DFT results

PBE predicts that NiCoO2 (R-3m) (on the lattice of PtCoO2) (remark: doubtful) has a density of states within about 0.2 eV of the Fermi level of 0.567 states/eV per atom.